{"compound": "Fe₄CoAl₅", "space_group": "P4/mmm", "system": "neutral O at an interstitial site, cell size N_atoms = 40", "method": "DFT-PBEsol", "degree of spin polarisation around EF [%]": -42.93, "total spin moment per cell [Bohr magnetons]": 11.17, "maximum spin magnetic moment on a single atom [Bohr magnetons]": 1.338}
{"compound": "CuCoAs", "space_group": "P4/nmm", "system": "Sn dopant on an As site, sublattice concentration 1/8", "method": "DFT (r2SCAN)", "remark": "doubtful", "degree of spin polarisation around EF [%]": 17.21, "total spin moment per cell [Bohr magnetons]": 2.935, "maximum spin magnetic moment on a single atom [Bohr magnetons]": 0.424}
{"compound": "Zr2VSe6", "space_group": "R-3", "method": "r²SCAN+D3(BJ)", "degree of spin polarisation around EF [%]": 71.67, "maximum spin magnetic moment on a single atom [Bohr magnetons]": 1.469}
{"compound": "AmCl₃", "space_group": "P6₃/m", "method": "DFT (r2SCAN)", "remark": "doubtful", "degree of spin polarisation around EF [%]": 100}
{"compound": "AuCu3-type USn₃", "system": "(111) facet, film thickness 5.2 Å", "method": "DFT-PBEsol", "remark": "not the ground state", "degree of spin polarisation around EF [%]": 61.23}
{"compound": "ZrCoNiSn", "space_group": "F-43m", "system": "Pd dopant on a Co site, sublattice concentration 1/8", "method": "DFT (r2SCAN)", "degree of spin polarisation around EF [%]": -49.54, "total spin moment per cell [Bohr magnetons]": 12.35, "maximum spin magnetic moment on a single atom [Bohr magnetons]": 1.573}
{"compound": "CoNi₂", "system": "(001)-oriented film, film thickness ~10 Å", "method": "AM05", "remark": "doubtful", "degree of spin polarisation around EF [%]": -73.66}
{"compound": "γ′-TiCo₃", "system": "Mg dopant on a Ti site, sublattice concentration 1/8", "method": "DFT-PBEsol", "remark": "doubtful: the cells may be in different spin or electronic states, so their differences needn't come from the stated change", "degree of spin polarisation around EF [%]": -50.36, "total spin moment per cell [Bohr magnetons]": 22.11, "maximum spin magnetic moment on a single atom [Bohr magnetons]": 1.135}